DFT results

InGaZnO4 (amorphous), Ga atom (bonded to 4 O; 3.63 Å from the defect) at interstitial H (charge -1; as H on metal; nearest metals Zn at 1.7 Å, Ga at 1.7 Å, Zn at 2.7 Å, Ga at 3.2 Å and Ga at 3.2 Å) by r²SCAN (remark: not checked against measurements; a learned potential made the glass; usually not the lowest form at this charge; without the cell's charged background, about 0.2 eV higher per unit of positive charge; with the core hole its sign may differ) → initial-state Ga 1s core-level shift (CLS) from the mean Ga binding energy in the defect-free film 0.32 eV, initial-state ΔBE(Ga 1s) vs. the same atom without the defect 0.04 eV
half-Heusler SnCuMg, cell and coordinates from the r²SCAN meta-GGA by LAK + Boltzmann transport with a constant mean free path (remark: the same calculation in r2SCAN missed its lab check) → initial slope dρ_H/dB of the ordinary Hall resistivity at 295 K (negative if electron-like) 1.96 ×10⁻¹⁰ m³/C
gaseous [V(iPr)4]2 by ωB97M-V//PBE0-D3(BJ) (remark: spin-contaminated; a ground state's spin is unsure) → ground-state spin multiplicity, M = 2S + 1 1
Ga2O3 (amorphous), Ga atom (bonded to 5 O at 1.84 to 1.99 Å), quenched structure 3, no defects by r2SCAN with semicore states (remark: such values missed their lab check; a learned potential made the glass) → ⁷¹Ga C_Q -18.7 MHz
gaseous Rh(allyl)(CO)⁻, doublet, anion of: (allyl)(carbonyl)rhodium by ωB97X-D3(BJ) → net Hirshfeld charge on the Rh atom -0.09 e, q_Hirshfeld(allyl) -0.52 e, Hirshfeld fragment charge of CO -0.38 e, Hirshfeld ρs(Rh) 0.65, Hirshfeld spin population on the allyl ligand 0.18, Hirshfeld spin population of the CO ligand 0.16
a-Al2O3 surface, F surface density 7.2 nm⁻², reaction Al* + 3 F* + 3 SiH4(g) → Al vacancy + AlH3(g) + 3 SiH3F(g) at a top Al atom (originally bonded to 2 O and 2 F), A = 1.11 nm² per surface cell by RPBE//r2SCAN+rVV10 (remark: r2SCAN+rVV10 missed its lab check on which materials etch; one patch of a glass that a learned potential made; the surface is metastable, as it has a lower form) → overall reaction energy, normalized per atom removed 3.63 eV
reaction RuF4* → RuF3* + F* on Ru/Si-terminated CsCl-type RuSi(110) by harmonic transition-state theory on RPBE//rev-vdW-DF2 (remark: the barrier may be too low, as DFT didn't follow the whole path; the barrier may be far too high, as the path may not begin at the reactant's lowest pose) → log10(kf/s⁻¹) at 200 °C 6.6, log10(kf/s⁻¹) at 300 °C 7.8, log10(kf/s⁻¹) at 400 °C 8.7, lg(k_rev/s⁻¹) at 300 °C, site-normalised, unit coverages 0.1
the reaction TaCp(CO)4(g) + Si2H6(g) → TaSi2(s) + 5/2 C2H4(g) + 4 CO(g) + 1/2 H2(g) by ωB97M(2) with measured sublimation enthalpies and rev-vdW-DF2's formation energy of the solid (remark: the same calculation in ωB97M-V missed its lab check) → ΔrH(298 K) 0.98 eV
baddeleyite-type hafnia, Mo interstitial defect, charge +3, spin 1/2, about C1 symmetry, nucleus: O with 1 Mo at 2.09 Å, 3 Hf at 2.10 to 2.28 Å and 1 O at 2.40 Å, 2.09 Å from the atom with the most spin by r2SCAN on HSE06 geometries → e²qQ/h for ¹⁷O -3.45 MHz, Voronoi atomic spin population ρ 0.032 electrons
perovskite modification of SrSnO3, coherently strained (001) film, biaxial ε∥ = -3%, I4/mcm symmetry, referred to pseudocubic axes with b ≥ a by GGA-PBEsol (remark: the same calculation in PBEsol on the r2SCAN+rVV10 structure missed its lab check; its symmetry isn't settled) → high-frequency dielectric constant along a 4.35, high-frequency dielectric constant along b 4.35, clamped-ion dielectric constant in the c direction 4.49
gaseous SH(OiPr), name: hydrido(isopropoxo)sulfur by CCSD(T)//ωB97X-D3(BJ) (remark: not checked against measurements; the ion is at best metastable) → IP_ad 8.57 eV
gas-phase ion-pair formation e⁻ + GeMe2(OMe) → GeMe2⁺ + OCH3⁻ + e⁻ by CCSD(T)//ωB97X-D3(BJ) (remark: not checked against measurements) → thermodynamic threshold energy at 0 K 9.14 eV
bixbyite indium(III) oxide (Ia-3), Cu at the In position, charge +1, spin 3/2, on the In site with 6 O at a mean 2.18 Å, about C1 symmetry, nucleus: O with 1 Cu at 2.08 Å and 3 In at 2.16 to 2.22 Å, 2.08 Å from the atom with the most spin by DD-PBE0 on HSE06 geometries (remark: the ground state is unsure) → ¹⁷O Fermi contact term -14.1 MHz, ¹⁷O axial hyperfine parameter b with A∥ = a + 2b -8.87 MHz, e²qQ/h for ¹⁷O -2.92 MHz, Voronoi atomic spin population ρ 0.152 electrons
aqueous half-reaction [RuO2(H2O)4]²⁺ + 2 H⁺ + 2 e⁻ ⇌ [RuO(H2O)5]²⁺ by ωB97M-V/C-PCM//B3LYP-D4 with no outer waters (remark: the same calculation in ωB97M-V/SMD missed its lab check) → E°_red (vs. SHE) 1.76 V
the gas-phase dissociation SiH3(hfac) → SiH3 + hfac, hfac: hexafluoroacetylacetonato by B2GP-PLYP-D3(BJ)//ωB97X-D3(BJ) (remark: not checked against measurements) → bond dissociation energy at 0 K 4.28 eV
bare (0001) face of ruthenium, full inhibitor layer of diethyl sulfide (bound by Et2S → C2H5S* + C2H5*), 2.5 molecules per nm² in a 1.57 nm² surface cell by r2SCAN+rVV10 (remark: this form may be reached only by further steps) → widest opening diameter with the most weakly bound molecule removed 4.5 Å, covered area fraction (van der Waals spheres) 0.87, diameter of the largest pinhole in the layer 1.4 Å, mean h_top of the molecules, measured from the surface 5.0 Å